[PBEsol on r2SCAN geometries] amorphous ZrO2 film between (111)-oriented platinum electrodes, model's 3 Zr atoms bonded to eight O in the amorphous ZrO2 in a stack (remark: atoms' shifts narrowly missed their lab check; one small model of the interface; the shift's zero is unsure by a few tenths of an eV): average initial-state Zr 3d core-level shift relative to the mean line in amorphous ZrO2 3 to 5.5 Å from the metal = -0.27 eV, minimum initial-state Zr 3d binding energy minus the mean value in the amorphous ZrO2 layer 3–5.5 Å from the metal = -0.50 eV, highest initial-state Zr 3d chemical shift referenced to the mean peak position in amorphous ZrO2 between 3 and 5.5 Å from the metal = 0.16 eV
[PBEsol on HSE06 geometries] amorphous ZrO2 on an amorphous SiO2 substrate, model's 2 Zr atoms bonded to eight O in the amorphous ZrO2 in a stack (remark: atoms' shifts narrowly missed their lab check; one small model of the interface): site-averaged Zr 3d XPS binding energy shift from the mean peak position inside the amorphous ZrO2 (initial-state approximation) = 0.42 eV, minimum initial-state Zr 3d core-level shift relative to the mean line inside the amorphous ZrO2 = 0.30 eV, highest initial-state contribution to the zirconium 3d binding-energy shift relative to the mean line inside the a-ZrO2 = 0.53 eV